First-principles data

TASK gives an O vacancy near the interface of SiO2 on Si0.75Ge0.25(110) strained to Si (2.4 Å into the amorphous SiO2 from interface 1, at a site bonded to 2 Si) (remark: one site in one model; one charge is only metastable; not converged with the cell's size; the same calculation in HSE06 missed its lab check) a (+2/+1) charge transition level above the VBM of Si₀.₇₅Ge₀.₂₅ of -0.55 eV and a (+2/0) charge transition level above the VBM of Si₀.₇₅Ge₀.₂₅ of -1.91 eV.